First-principles data

crystal & case & functional & remark & nuclear quadrupole coupling constant C_Q of ¹⁷O [MHz] \\
\hline
a-InGaZnO4 (low density, 5.53 g/cc) & O atom (bonded to 3 In and 1 Zn; 3.47 Å from the defect) at interstitial H (charge -1; as a hydroxyl; nearest metals Zn at 2.4 Å, Zn at 2.6 Å, In at 2.8 Å, Zn at 3.2 Å and In at 3.3 Å) & LAK on r2SCAN geometries & such values missed their lab check; a learned potential made the glass; metals trap two of the electrons, and in HSE06 such forms are almost never as stable as charge +1 & -1.59 \\